At the r2SCAN+U level, VO2(M1) (P21/c) shows a calculated minimum direct band gap of 0.73 eV.

At the DFT (r2SCAN) level, the (110) surface of GeO2 (Pa-3) shows a specific surface energy of 1.06 J m-2.